Computed values

We ran DFT (PBE) on AcPd (Fm-3m) and found that its mean atomic volume is 30.6 Å³ per atom.